## surface-chlorinated monoclinic HfO2(-111) (Cl coverage: 9.2 atoms/nm²), reaction Hf(HCOO)4* → Hf vacancy + Hf(HCOO)4(g) at a top Hf atom (originally bonded to 4 O and 3 Cl), lateral cell area of 1.31 nm²
RPBE//r2SCAN+rVV10 results
remark: not checked against measurements; includes the strain of a crowded layer; may include a rearrangement of the surface
E_des of the etch product: 0.82 eV

## ZnO(10-10) (wurtzite, P6_3mc, bare surface), reaction Zn(tfac)2* + 2 H* (on O) → Zn vacancy holding 2 H + Zn(tfac)2(g) (tfac = trifluoroacetylacetonate) at a top Zn atom (originally bonded to 3 O), lateral cell area of 1.34 nm²
r2SCAN+rVV10 results
remark: not checked against measurements; a state may be metastable; crowded by its periodic images
E_des of the etch product: 3.27 eV

## clean (0001)-oriented α-Al2O3 slab, reaction Al(CF3COO)3* + 3 H* (on O) → Al vacancy holding 3 H + Al(CF3COO)3(g) at a top Al atom (originally bonded to 3 O), lateral cell area of 1.37 nm²
HSE06-D3(BJ)//r2SCAN+rVV10 results
remark: not checked against measurements; a state may be metastable
E_des of the etch product: 6.03 eV

## α-AlF3(01-12) carrying one AlF3 adspecies, reaction AlI2* + F* → AlFI2(g) at the added Al atom (originally bonded to 5 F), lateral cell area of 1.92 nm²
ωB97M-V//r2SCAN+rVV10 results
remark: not checked against measurements; a state may be metastable
E_des of the etch product: 2.95 eV

## fluorinated β-Ga2O3(010) with 11.6 F/nm², reaction Ga(CO)* + 3 F* → Ga vacancy + GaF3(CO)(g) at a top Ga atom (originally bonded to 3 F and 2 O), lateral cell area of 1.37 nm²
RPBE//r2SCAN+rVV10 results
remark: not checked against measurements; the surface is metastable, as it has a lower form
E_des of the etch product: 2.17 eV

## LaF3 surface with (0001) orientation, reaction La(NH3)* + 3 F* → La vacancy + LaF3(NH3)(g) at a top La atom (originally bonded to 9 F), lateral cell area of 1.33 nm²
ωB97M-V//r2SCAN+rVV10 results
remark: not checked against measurements
E_des of the etch product: 6.46 eV

## NiCl2(10-14), reaction Ni(hfac)2* → Ni vacancy + Ni(hfac)2(g) at a top Ni atom (originally bonded to 5 Cl), 1.44 nm² cell
r2SCAN+rVV10 results
remark: not checked against measurements; a structure isn't fully relaxed; another spin state is close in energy; crowded by its periodic images
E_des of the etch product: 2.12 eV

## fivefold site of GaF3(01-12), reaction Ga(acac)2* + F* → Ga vacancy + GaF(acac)2(g) at a top Ga atom (originally bonded to 5 F), lateral cell area of 2.01 nm²
HSE06-D3(BJ)//r2SCAN+rVV10 results
remark: not checked against measurements; a state may be metastable
E_des of the etch product: 4.04 eV

## amorphous-state HfF4, reaction Hf(HCOO)3* + F* → Hf vacancy + HfF(HCOO)3(g) at a top Hf atom (originally bonded to 6 F), lateral cell area of 1.39 nm²
HSE06-D3(BJ)//r2SCAN+rVV10 results
remark: not checked against measurements; one site of one small amorphous model
E_des of the etch product: 3.70 eV

## β-ZrF4(100) with one added ZrF4 unit, reaction Zr(CH3)* + 3 F* → ZrF3(CH3)(g) at the added Zr atom (originally bonded to 6 F), 1.54 nm² cell
r2SCAN+rVV10 results
remark: not checked against measurements
E_des of the etch product: 2.01 eV

## (100) surface of β-ZrF4, reaction Zr(HCOO)3* + F* → Zr vacancy + ZrF(HCOO)3(g) at a top Zr atom (originally bonded to 6 F), lateral cell area of 1.54 nm²
RPBE//r2SCAN+rVV10 results
remark: not checked against measurements
E_des of the etch product: 0.67 eV

## ZnF2 surface with (110) orientation, reaction Zn(NMe2)2* → Zn vacancy + Zn(NMe2)2(g) at a top Zn atom (originally bonded to 5 F), lateral cell area of 1.65 nm²
rev-vdW-DF2//r2SCAN+rVV10 results
remark: not checked against measurements; a state may be metastable
E_des of the etch product: 2.69 eV

## ScF3(100) at its fivefold site, reaction Sc(OCH3)3* → Sc vacancy + Sc(OCH3)3(g) at a top Sc atom (originally bonded to 5 F), 1.62 nm² cell
ωB97M-V//r2SCAN+rVV10 results
remark: not checked against measurements; a state may be metastable; the vacancy's form may be peculiar to r2SCAN+rVV10
E_des of the etch product: 5.47 eV